DFT results

* Hf2CSi (Pmn21), bismuth replacing silicon (Bi(Si)), 1 in every 8 substituted: PET-OMat-S (machine-learned potential) substitution energy E_sub 1.0 eV
* GaAlNAs (P3m1), (11-20) surface, 7.0 Å film: GGA-PBEsol EA 4.0 eV
* Cu12AlZnBi2 (P-6m2): r²SCAN electronic density of states near the Fermi level (within about 0.4 eV) 0.302 states/eV per atom, enthalpy of mixing ΔH_mix from the P-6m2 end members Cu6AlBi and Cu6ZnBi -0.308 meV atom⁻¹
* TaNbO5 (P1), Mo substituting for Nb, 1 in 4: GGA-PBE maximum local spin moment 0.768 μ_B
* InSn3 (I4/mmm): GGA-PBEsol V/N 26 Å³/atom
* MgSnO2 (Pm), neutral Mg-on-Sn antisite (site 1 of 3), 24-atom cell, from the pure elements: SevenNet-0+D3(BJ) (machine-learned potential) (remark: doubtful: it relaxed to a cell whose proportions differ from the given one's by over 8%) formation enthalpy -1.9 eV
* ordered Ge0.25Si0.75 (P-6m2), arsenic replacing silicon (As(Si)) (next to 1 Ge and 3 Si), 1 in every 24 substituted: GGA-PBEsol substitution energy E_sub 0.4 eV
* FeCu (P4/mmm), (110) surface, film thickness 3.5 Å: GGA-PBE electronic density of states near the Fermi level (within about 0.2 eV) 1.123 states/eV per atom, near-E_F spin polarization -75.01 %, maximum local spin moment 2.925 μ_B
* alpha-quartz SiO2 (P3221), (0001) surface, 9.1 Å film: r²SCAN E_vac − E_VBM 8.7 eV [experiment: SiO2 (amorphous): ionisation energy = 9.4 eV]
* wurtzite-derived zinc silicon nitride, (100) surface, film thickness 5.3 Å: PBE+D3(BJ) EA 3.0 eV
* zinc metasilicate (Imm2), phosphorus replacing oxygen (P(O)) (site 3 of 4), 1 in every 30 substituted: r²SCAN+D3(BJ) cell spin magnetic moment 1 μ_B, maximum local spin moment 0.292 μ_B
* Li2MnF6 (P42/mnm), neutral F vacancy (site 2 of 2), 36-atom cell: PBEsol+U cell spin magnetic moment 13 μ_B, maximum local spin moment 3.754 μ_B
* Al2CTe (R3m): PET-MAD-S 1.6 (machine-learned potential) (remark: without LO-TO splitting) top zone-centre optical mode 709 1/cm
* tungsten diselenide, molybdenum replacing tungsten (Mo(W)) in a sheet, 1 in every 12 substituted: GGA-PBE calculated widest band gap in the vicinity of the Fermi level 1.598 eV, calculated energy gap between occupied and unoccupied states 1.598 eV
* PtNiGe2 (P21/m): GGA-PBEsol a-axis length 5.445 Å, lattice constant b 3.595 Å, lattice parameter c 6.005 Å, crystal density 11.27 g/cm3, average nearest-neighbor distance ⟨d_NN⟩ 2.390 Å, angle β between the conventional lattice vectors a and c 90.09 deg
* ordered Ga0.2Al0.8As (Imm2), (100) surface, film thickness 6.0 Å: GGA-PBE E_vac − E_VBM 5.3 eV
* ordered Sn0.25Si0.25Ge0.5 (R3m), indium replacing tin (In(Sn)), 1 in every 7 substituted: GGA-PBEsol a-axis length 4.098 Å, lattice parameter c 20.43 Å, mean dopant-site bond length (CN = 4) 2.573 Å, ΔV_atom/V_atom -0.327 %
* ordered In0.5Ga0.25Al0.25N (I-4), neutral nitrogen vacancy (V(N)), supercell size: 32 atoms, reference: pure elements: DFT-LDA (remark: doubtful: it includes the strain energy of another functional's geometry) formation enthalpy 3.2 eV
* LiMg2Sn (Cm), (010) surface, film thickness 8.1 Å: DFT-LDA average nearest-neighbor distance ⟨d_NN⟩ 2.869 Å, height difference between the highest and lowest nuclei in the film 8.293 Å, minimum atomic pair distance r_min 2.554 Å
* Zn3STe2 (C222): GGA-PBEsol formation enthalpy -0.5 eV/atom
* disodium oxide (Fm-3m), neutral oxygen vacancy (V(O)), supercell of 48 atoms, under oxygen-rich conditions: GGA-PBE formation enthalpy 4.6 eV
* hexagonal diamond silicon, (11-20) surface, H-terminated 3.8 Å slab: GGA-PBEsol nucleus-to-nucleus film thickness excluding hydrogen atoms 1.889 Å, minimum pair distance r_min (H atoms omitted) 2.340 Å
* ZnHfSb2 (R3m): GGA-PBE a-axis length 4.519 Å, lattice parameter c 21.83 Å
* SnGe5 (C2/m): GGA-PBEsol a-axis length 13.66 Å, lattice constant b 4.117 Å, lattice parameter c 11.67 Å, angle β between the conventional lattice vectors a and c 115.2 deg
* Cu2HgBr4 (I-42m), silver replacing mercury (Ag(Hg)), 1 in every 5 substituted: r²SCAN calculated widest band gap in the vicinity of the Fermi level 0.541 eV, calculated energy gap between occupied and unoccupied states 0.000 eV
* CoNi2Si6 (Immm), (100) surface, film thickness 3.8 Å: r²SCAN γ_surf 1.6 J m-2
* NiAs, (11-20) film, about 7 Å thick, with Mn for the outermost Ni: GGA-PBE E_vac − E_F 4.7 eV
* Co2Ni3Cu2 (R3m), (11-20) surface, film thickness 6.2 Å: GGA-PBE magnetic moment 0.8 μ_B/atom
* Pt4GeSi (C2/m), neutral Ge vacancy, 24-atom cell: GGA-PBE electronic density of states near the Fermi level (within about 0.4 eV) 0.327 states/eV per atom
* Tl3Cl2I (P-6m2): GGA-PBE (remark: without LO-TO splitting) top zone-centre optical mode 148 1/cm
* ordered Cd0.5Hg0.5BeS2 (P3m1), (11-20) surface, film thickness 9.3 Å: HSE06@PBE calculated direct gap E_g,dir 2.558 eV
* W5Re2 (C2/m): PET-OMat-S (machine-learned potential) lowest q = 0 optical phonon frequency ν_opt (minus sign if imaginary) 78.91 1/cm